First-principles data

r2SCAN gives rock salt AlN with B on 20.8% of the cation sites (stress-free, one quasi-random Al38B10N48 cell) (remark: the same calculation in r2SCAN+rVV10 missed its lab check) an energy difference from the wurtzite phase, E − E$_{wurtzite}$ of 476.9 meV per formula unit. r2SCAN gives cubic rocksalt (B1) Al$_{0.75}$Sc$_{0.25}$N with 4.17% boron substitution on the cation sublattice (fully relaxed, single Al$_{34}$Sc$_{12}$B$_{2}$N$_{48}$ SQS) (remark: the same calculation in r2SCAN+rVV10 missed its lab check) an energy difference from the wurtzite phase, E − E$_{wurtzite}$ of 204.6 meV per formula unit. HSE06 on r²SCAN+rVV10 geometries predicts that layered hexagonal (held flat) ZnO with uncompensated vacancies on 6.25% of the O sites (no external stress, supercell composition Zn$_{48}$O$_{45}$) (remark: not checked against measurements) has an energy difference from the wurtzite phase, E − E$_{wurtzite}$ of 137.5 meV per formula unit. LDA predicts that layered hexagonal (held flat) GaN with Er on 25% of the cation sites (stress-free, one quasi-random Ga36Er12N48 cell) (remark: not checked against measurements) has an energy difference from the wurtzite phase, E − E$_{wurtzite}$ of 293.0 meV per formula unit.